Simulation summary

Sr(N$_{3}$)Cl (P2$_{1}$/m, monoclinic) was studied in r²SCAN, where its m$_{e}$*[100] equals 0.75 m0, its electron effective mass along [010] equals 1.3 m0 and its effective mass of electrons along the ab-plane normal equals 2.1 m0.